[r2SCAN+U] CrTi₂O₅ (Pmma): ρ_calc = 4.35 g/cm3
[r2SCAN+rVV10] K₃Sc₃Zr₂O₁₀ (Cmcm): ρ_calc = 3.57 g/cm3, E_hull (compound itself excluded from the hull) = 25 meV atom⁻¹, atomisation energy per atom = 6.42 eV per atom